Simulation summary

Fe5Ni7 (space group C2/m); r2SCAN meta-GGA; incompressibility: 195 GPa
ScMo5 (space group Cmmm); MACE-MPA-0 (machine-learned potential); incompressibility: 253 GPa
V2IrC (space group R3m); SevenNet-0 (machine-learned potential); incompressibility: 299 GPa
Ta10W (space group C2/m); DFT (PBEsol); incompressibility: 216 GPa
V9Mo (space group C2/m); MACE-MPA-0 (machine-learned potential); incompressibility: 192 GPa
FrK2AgAu2Bi2 (space group C2/m); GAM; incompressibility: 14 GPa
AgAlSeS (space group I2_12_12_1); HSE06 hybrid DFT (remark: doubtful: the cell is unstable against strain in DFT); incompressibility: 60 GPa
Ta7W (space group P-4m2); PET-OMAD-S (machine-learned potential); incompressibility: 196 GPa
Bi3Sb2Se (space group C2/m); r2SCAN meta-GGA; incompressibility: 57 GPa
Ba2Zn7Al (space group P-4m2); HSE06 hybrid DFT; incompressibility: 41 GPa
LaAuAsH (space group P3m1); r2SCAN meta-GGA; incompressibility: 84 GPa
Co2Ni7 (space group P-31m); MACE-MPA-0 (machine-learned potential); incompressibility: 214 GPa